Calculated properties

## SnGeBi2Se5 (Cm), (010) surface, 8.7 Å film
rSCAN results
E<sub>vac</sub> − E<sub>VBM</sub>: 4.92 eV